When NbNiSi (niobium nickel silicide) [F-43m] is calculated with PET-OMat-S (machine-learned potential), the heat of formation is -0.38 eV atom⁻¹.
When PbHgSSe [P-6m2] is calculated with r²SCAN+D3(BJ) (remark: doubtful: it includes the strain energy of another functional's geometry), the heat of formation is -0.22 eV atom⁻¹.
We ran MACE-MPA-0+D3(BJ) (machine-learned potential) on MgZnSe2 (magnesium zinc selenide) [P-4m2] and found that its heat of formation is -0.96 eV atom⁻¹.
We ran GGA-PBE on Li3Mn2Si (lithium manganese silicide) [Fd-3m] and found that its heat of formation is 0.00 eV atom⁻¹.
When BaRu2Sb2S [P4/mmm] is calculated with GGA-PBE (remark: doubtful: it includes the strain energy of another functional's geometry), the heat of formation is -0.34 eV atom⁻¹.
When BiSbSe3 [Pnma] is calculated with DFT-LDA, the heat of formation is -0.25 eV atom⁻¹.
When TaVN2 (tantalum vanadium nitride) [P-6] is calculated with revTPSS (remark: doubtful: it includes the strain energy of another functional's geometry), the heat of formation is -1.10 eV atom⁻¹.
We ran r²SCAN on Ge2Ga2Te5 [P-3m1] (remark: doubtful: it includes the strain energy of another functional's geometry) and found that its heat of formation is -0.10 eV atom⁻¹.
When Ta2O5 [I4/mmm] is calculated with GGA-PBEsol, the heat of formation is -2.69 eV atom⁻¹. In the lab, Ta2O5 (phase not stated) shows a formation enthalpy of -2091.6 kJ/mol, or -3.0969 eV/atom (298 K).
When YSc2N3 [P2/m] is calculated with SCAN (remark: doubtful: it includes the strain energy of another functional's geometry), the heat of formation is -2.10 eV atom⁻¹.
We ran DFT-LDA on InBP2 [R3m] (remark: doubtful: it includes the strain energy of another functional's geometry) and found that its heat of formation is 0.12 eV atom⁻¹.
When Pd3Ge (palladium germanide) [Pm-3m] is calculated with DFT-LDA, the heat of formation is -0.42 eV atom⁻¹.
When PdPt3GeSi [Pmma] is calculated with MACE-MPA-0 (machine-learned potential), the heat of formation is -0.42 eV atom⁻¹.
When LuAlO3 [Cm] is calculated with rSCAN (remark: doubtful: it includes the strain energy of another functional's geometry), the heat of formation is -3.41 eV atom⁻¹.
When AsTe [P6_3/mmc] (NiAs-type input structure) is calculated with PET-OMAD-S (machine-learned potential), the heat of formation is 0.17 eV atom⁻¹.
We ran PBE+D3(BJ)-ATM on vanadium(II) selenide [Cmcm] and found that its heat of formation is -0.61 eV atom⁻¹.
When CsRbPb2Cl6 (cesium rubidium lead chloride) [P4/mmm] is calculated with MACE-MPA-0+D3(BJ) (machine-learned potential), the heat of formation is -1.69 eV atom⁻¹.
When Sr3Hf2SnO9 (strontium hafnium tin oxide) [P4/mmm] is calculated with SevenNet-l3i5 (machine-learned potential), the heat of formation is -2.98 eV atom⁻¹.
When Ni2ZnP2O8 [Fddd] is calculated with PBE+U, the heat of formation is -2.04 eV atom⁻¹.
When the Co-Zr-Sn compound Co2ZrSn2 [I4/mmm] is calculated with MACE-MPA-0 (machine-learned potential), the heat of formation is -0.03 eV atom⁻¹.
When Mg2Cd2HgS5 [R3m] is calculated with GGA-PBEsol, the heat of formation is -0.84 eV atom⁻¹.
We ran PBE+D3(BJ) on In3PAsSb [Cm] (remark: doubtful: it includes the strain energy of another functional's geometry) and found that its heat of formation is -0.13 eV atom⁻¹.
We ran PBE+D3(BJ) on Mo2W2Se7Te [P3m1] and found that its heat of formation is -0.54 eV atom⁻¹.
When the Na-Ag-Sn compound NaAgSn [P6_3/mmc] is calculated with RPBE (remark: doubtful: it includes the strain energy of another functional's geometry), the heat of formation is -0.10 eV atom⁻¹.